Simulation summary

[DFT (r2SCAN)] (001)-oriented In₂Ag₃Au₄ surface in C2/m, No. 12, slab thickness = 8.4 Å: density of states within about 0.2 eV of the Fermi level = 0.354 states/eV per atom
[DFT (LDA)] YZr2Ga in Cmcm: density of states within about 0.2 eV of the Fermi level = 1.131 states/eV per atom